compound	symmetry	system	functional	result
Sr2CuInO3S	P4/nmm, No. 129	-	r²SCAN	formation energy from the elements -2.05 eV/atom
galena (PbS)	Fm-3m, No. 225	(111) facet, terminated by half a layer of Pb, with S beneath	r²SCAN+rVV10	azimuthally averaged tensile surface stress 0.2 N/m